Computed values

formula	method	remark	formation energy [eV/atom]
glassy Se42Ge40S18	r2SCAN+D3	a learned potential made the glass	-0.196
amorphous Si60Al40 oxide	r2SCAN	a learned potential made the glass	-2.957
glassy Al2O3-SiO2-Sc2O3 (38.3 mol% Al2O3 and 3.5 mol% Sc2O3, balance SiO2)	r2SCAN	a learned potential made the glass	-3.034
glassy Si0.82Al0.18OxNy (N/(N+O) = 0.38)	r2SCAN	a learned potential made the glass	-2.139
amorphous Ge40Si11Se32.8Te16.2	r2SCAN+D3	a learned potential made the glass	-0.0808
glassy Se55As24Sb15Ge6	r2SCAN+D3	a learned potential made the glass	-0.0965
amorphous Ge40Te60	r2SCAN+D3	a learned potential made the glass	0.0421
amorphous Si19Se54.3Te26.7	r2SCAN+D3	a learned potential made the glass	-0.182
glassy Se42.1Ge39S18.9	r2SCAN+D3	a learned potential made the glass	-0.205
glassy As41Te34.4Ge18S6.6	r2SCAN+D3	a learned potential made the glass	0.0659
amorphous Si65Al28La7 oxide	r2SCAN	a learned potential made the glass	-3.012
amorphous La51Si49 oxynitride with 40% N	r2SCAN	a learned potential made the glass	-2.564